Computed values

rhombohedral SnAs2S2Te2 (R3m, rhombohedral) | r2SCAN (remark: doubtful: it includes the strain energy of another functional's geometry) | energy of formation -0.05 eV/atom
orthorhombic TaTiCN (Pmm2, orthorhombic) | HSE06 (remark: doubtful: it includes the strain energy of another functional's geometry) | energy of formation -0.75 eV/atom
monoclinic ZnSnSbP (Cc, monoclinic) | PET-OMAD-S (machine-learned potential) | energy of formation -0.08 eV/atom
tetragonal CaMgGa3 (I-4m2, tetragonal) | vdW-DF3-opt1 (remark: doubtful: it includes the strain energy of another functional's geometry) | energy of formation -0.42 eV/atom